Compound  Symmetry  System  Theory  Result
BaSrBi  P4/nmm  -  r²SCAN+rVV10  atomic volume 41.8 Å³/atom
BaSrPtZn(11-20)  R3m  film thickness 4.4 Å  DFT-LDA  calculated bandgap 0.00 eV
KInBr3  P-3  Ca_K center (9-fold site), 1 in every 8 substituted  HSE  calculated largest energy gap near the Fermi level 2.042 eV; calculated highest occupied to lowest unoccupied eigenvalue gap 0.651 eV; net spin magnetization integrated over the cell 1 μB; largest local spin magnetic moment μ_spin 0.224 μB
SrTiSb2(11-20)  R-3m  film thickness 6.2 Å  WC  WF 3.25 eV